Simulation summary

r2SCAN gives silver at the coincidence-lattice interface of copper (111) with the titanium-terminated (111) face of TiN (interfacial solute density of one atom per 0.66 nm², 4:3 surface cells in coincidence at 30°, TiN side strained by -2.4% and -2.4%) (remark: this method missed its lab check; an idealized interface, with no sites tried inside the TiN; the conductor would break within itself first) a Rice-Wang change in work of separation per solute atom, solute on the TiN fracture surface (negative if embrittling) of -0.64 eV and a segregation-induced change in W_sep per unit area (solute staying on the TiN fracture surface) of -0.15 J m⁻².
r2SCAN gives Mn substituting for Ni at the coincidence interface of NiAl(110) with O-terminated α-quartz SiO2(0001) (one solute atom per 1.74 nm², matched at 15:8 surface cells, rotated by 30°, SiO2 strained by 2.9% and 0.8%) (remark: this method missed its lab check; an idealized interface, with no sites tried inside the SiO2; the partner has distorted; the conductor would break within itself first; the fracture surfaces are metastable; the bare oxygen-rich face may have a lower form) a Rice-Wang change in work of separation per solute atom, solute on the NiAl fracture surface (negative if embrittling) of -0.48 eV and a segregation-induced change in W_sep per unit area (solute staying on the NiAl fracture surface) of -0.04 J m⁻².
RPBE predicts that interstitial H at the coincidence interface of Pnma NiSi(010) with Ta-terminated WC-type TaN(0001) (one solute atom per 1.42 nm², matched at 5:19 surface cells, rotated by 7.4°, TaN strained by 3.5% and -3%) (remark: the same calculation in r2SCAN missed its lab check; an idealized interface, with no sites tried inside the TaN; the conductor would break within itself first) has a Rice-Wang change in work of separation per solute atom, solute on the TaN fracture surface (negative if embrittling) of -1.14 eV.
r2SCAN predicts that Cu substituting for Al at the Σ3 (112)[1-10] symmetric tilt grain boundary in CsCl-type RhAl (one solute atom per 0.87 nm²) (remark: not checked against measurements) has a Rice-Wang ΔW_sep per solute, most favorable free-surface site on either side of the fracture (< 0 embrittling) of 0.51 eV, a change in ideal work of separation per area, solute in its most stable free-surface site on either side of 0.09 J m⁻² and a solute segregation energy to the free surface of RhAl, substitutional bulk reference, most favourable site on either fracture surface (negative favours segregation) of 0.43 eV.
PBEsol gives Mo at the coincidence interface of Ru(0001) with bcc Ta(110) (one solute atom per 0.76 nm², matched at 6:5 surface cells, rotated by 19.5°, Ta strained by 0.2% and -1.8%) (remark: the same calculation in r2SCAN missed its lab check; an idealized interface, with no sites tried inside the Ta; the conductor would break within itself first) a free-surface minus interface segregation energy per solute atom (Rice-Wang, negative = embrittling), with the solute on the Ta fracture surface of 1.73 eV.
r2SCAN gives Zn at the coincidence interface of Cu(111) with Ru(0001) (one solute atom per 0.72 nm², matched at 13:12 surface cells, rotated by 16.1°, Ru strained by -2.7% and -2.7%) (remark: this method missed its lab check; an idealized interface, with no sites tried inside the Ru; the conductor would break within itself first) a free-surface minus interface segregation energy per solute atom (Rice-Wang, negative = embrittling), with the solute on the Ru fracture surface of 0.29 eV and a change in the Griffith work of interfacial separation due to the solute (solute on the Ru fracture surface) of 0.06 J m⁻².
RPBE predicts that Cu substituting for Mo at the coincidence interface of tetragonal MoSi2(110) with Ti-terminated TiN(111) (interfacial solute density of one atom per 0.71 nm², 4:9 surface cells in coincidence at 0.1°, TiN side strained by 0.9% and 0.6%) (remark: the same calculation in r2SCAN missed its lab check; an idealized interface, with no sites tried inside the TiN; the conductor would break within itself first) has a Rice-Wang change in work of separation per solute atom, solute on the MoSi2 fracture surface (negative if embrittling) of -0.68 eV.
RPBE predicts that interstitial hydrogen at the Σ = 11 (113)[1-10] symmetrical tilt grain boundary in fluorite-type NiSi2 (area per solute atom of 0.72 nm²) (remark: not checked against measurements) has a Rice-Wang ΔW_sep per solute, most favorable free-surface site on either side of the fracture (< 0 embrittling) of -0.57 eV.